Simulation summary

rVV10 run on C₁₂H₈AuN₅O₃ in C2 finished: CBM effective mass = 4.00 m_0
LDA run on CaSrP₄O₈ in Cm finished: CBM effective mass = 0.91 m_0